DFT results

[harmonic transition-state theory on rev-vdW-DF2] bond scission of adsorbed Ta(CO)2 that gives Ta(CO)* and CO* on the Si-terminated (10-12) surface of TaSi2 (remark: this method missed its lab check on barriers; the barrier may be too low, as DFT didn't follow the whole path): log10 of the forward rate coefficient in s⁻¹ at 200 °C = 6.9, log10 of the forward rate coefficient in s⁻¹ at 300 °C = 7.8, log10 of the forward rate coefficient in s⁻¹ at 400 °C = 8.5